With r2SCAN+rVV10, we obtain for tetragonal La4RuBi2 (space group I4/mmm) a La 5d electron count per atom (filled states) of 2.1, a centre of gravity of the occupied La 5d states with respect to the Fermi energy of -2.21 eV, a La 4f electron count per atom (filled states) of 0.2, a centre of gravity of the occupied La 4f states with respect to the Fermi energy of -1.89 eV, a Ru 4d electron count per atom (filled states) of 7.2 and a centre of gravity of the occupied Ru 4d states with respect to the Fermi energy of -2.87 eV.

With r2SCAN+rVV10, we obtain for orthorhombic La3PtBi (space group Cmcm) a Bi 6s electron count per atom (filled states) of 1.6, a centre of gravity of the occupied Bi 6s states with respect to the Fermi energy of -10.76 eV, a Bi 6p electron count per atom (filled states) of 3.6 and a centre of gravity of the occupied Bi 6p states with respect to the Fermi energy of -2.29 eV.

With r2SCAN meta-GGA, we obtain for orthorhombic Ag2InF5 (space group Pnma) an Ag 4d electron count per atom (filled states) of 10, a normalized first moment of the occupied Ag 4d projected density of states about the VBM of -0.68 eV, an In 5s electron count per atom (filled states) of 0.4, a normalized first moment of the occupied In 5s projected density of states about the VBM of -6.50 eV, an In 5p electron count per atom (filled states) of 0.5 and a normalized first moment of the occupied In 5p projected density of states about the VBM of -4.98 eV.

With r2SCAN meta-GGA, we obtain for antiperovskite La3AlC a La 5d electron count per atom (filled states) of 2.0, a La 4f electron count per atom (filled states) of 0.2, a centre of gravity of the occupied La 4f states with respect to the Fermi energy of -1.13 eV, an Al 3p electron count per atom (filled states) of 2.4, a centre of gravity of the occupied Al 3p states with respect to the Fermi energy of -0.78 eV and a C 2p electron count per atom (filled states) of 3.1.

With r2SCAN+rVV10, we obtain for monoclinic NaPb2BiSe4 (space group P2/m) a Se 4p electron count per atom (filled states) of 4.7 and a normalized first moment of the occupied Se 4p projected density of states about the VBM of -2.28 eV.

Calculations on tetragonal La5IrS4 (space group I4/m) with r2SCAN+rVV10 yield a La 5d electron count per atom (filled states) of 2.0, a centre of gravity of the occupied La 5d states with respect to the Fermi energy of -3.05 eV, a La 4f electron count per atom (filled states) of 0.2, a centre of gravity of the occupied La 4f states with respect to the Fermi energy of -2.53 eV, an Ir 5d electron count per atom (filled states) of 8.0 and a centre of gravity of the occupied Ir 5d states with respect to the Fermi energy of -2.66 eV.

Calculations on tetragonal Y4Si2O7S3 (space group I41/amd) with r2SCAN meta-GGA yield a S 3p electron count per atom (filled states) of 4.8 and a normalized first moment of the occupied S 3p projected density of states about the VBM of -1.67 eV.

Calculations on orthorhombic TaV2O6 (space group Amm2) with r2SCAN+U yield a Ta 5d electron count per atom (filled states) of 2.3, a normalized first moment of the occupied Ta 5d projected density of states about the VBM of -5.80 eV, a V 3d electron count per atom (filled states) of 3.0, a normalized first moment of the occupied V 3d projected density of states about the VBM of -3.30 eV, an O 2p electron count per atom (filled states) of 4.9 and a normalized first moment of the occupied O 2p projected density of states about the VBM of -4.53 eV.

With r2SCAN meta-GGA, we obtain for orthorhombic LaV2O6(IO3) (space group Pbcm) an I 5p electron count per atom (filled states) of 2.2, a normalized first moment of the occupied I 5p projected density of states about the VBM of -4.86 eV, an O 2p electron count per atom (filled states) of 4.8 and a normalized first moment of the occupied O 2p projected density of states about the VBM of -2.08 eV.

With r2SCAN meta-GGA, we obtain for trigonal BaThV2O8 (space group P-3m1) a Ba 5p electron count per atom (filled states) of 5.9, a normalized first moment of the occupied Ba 5p projected density of states about the VBM of -10.18 eV, a Th 6d electron count per atom (filled states) of 1.3, a normalized first moment of the occupied Th 6d projected density of states about the VBM of -2.68 eV, a Th 5f electron count per atom (filled states) of 0.7 and a normalized first moment of the occupied Th 5f projected density of states about the VBM of -1.65 eV.

Calculations on monoclinic AlTa(PO4)2(SO4) (space group Cc) with r2SCAN meta-GGA yield an Al 3p electron count per atom (filled states) of 0.8, a normalized first moment of the occupied Al 3p projected density of states about the VBM of -6.17 eV, a Ta 5d electron count per atom (filled states) of 2.4, a normalized first moment of the occupied Ta 5d projected density of states about the VBM of -5.14 eV, a P 3p electron count per atom (filled states) of 1.1 and a normalized first moment of the occupied P 3p projected density of states about the VBM of -5.32 eV.

With r2SCAN meta-GGA, we obtain for orthorhombic Y7Ga3N2 (space group Cmmm) an Y 4d electron count per atom (filled states) of 1.9, a centre of gravity of the occupied Y 4d states with respect to the Fermi energy of -2.19 eV, a Ga 4s electron count per atom (filled states) of 1.2, a centre of gravity of the occupied Ga 4s states with respect to the Fermi energy of -6.14 eV, a Ga 4p electron count per atom (filled states) of 2.5 and a centre of gravity of the occupied Ga 4p states with respect to the Fermi energy of -1.61 eV.

With r2SCAN meta-GGA, we obtain for KBiO2 (space group C2/c) a K 3p electron count per atom (filled states) of 6.0, a normalized first moment of the occupied K 3p projected density of states about the VBM of -12.45 eV, a Bi 6s electron count per atom (filled states) of 1.6, a normalized first moment of the occupied Bi 6s projected density of states about the VBM of -8.58 eV, a Bi 6p electron count per atom (filled states) of 1.6 and a normalized first moment of the occupied Bi 6p projected density of states about the VBM of -3.09 eV.

With r2SCAN meta-GGA, we obtain for monoclinic ScWN3 (space group P21/m) a Sc 3d electron count per atom (filled states) of 1.3, a normalized first moment of the occupied Sc 3d projected density of states about the VBM of -2.52 eV, a W 5d electron count per atom (filled states) of 3.4, a normalized first moment of the occupied W 5d projected density of states about the VBM of -3.95 eV, a N 2p electron count per atom (filled states) of 4.1 and a normalized first moment of the occupied N 2p projected density of states about the VBM of -2.60 eV.

With r2SCAN meta-GGA, we obtain for tetragonal Sc8GaS4 (space group I4/m) a S 3p electron count per atom (filled states) of 4.7 and a centre of gravity of the occupied S 3p states with respect to the Fermi energy of -5.25 eV.

Calculations on orthorhombic Y3Cu (space group Immm) with r2SCAN meta-GGA yield an Y 4d electron count per atom (filled states) of 2.1, a centre of gravity of the occupied Y 4d states with respect to the Fermi energy of -1.16 eV, a Cu 3d electron count per atom (filled states) of 9.7 and a centre of gravity of the occupied Cu 3d states with respect to the Fermi energy of -3.12 eV.